Calculated properties

At the DFT-r2SCAN level, platinum interstitial in amorphous HfO<sub>2</sub> (charge state q = -1, lowest-energy site per supercell, averaged over supercells) (remark: this method missed its lab check; a learned potential made the glass) shows a shortest Pt–X distance (X = any atom) of 2.17 Å.